Calculated properties

crystal & space group & theory & resistivity ρ at 300 K [μΩ cm] \\
\hline
Ir$_2$Si & Pnma & PBEsol + SOC & 66.0 \\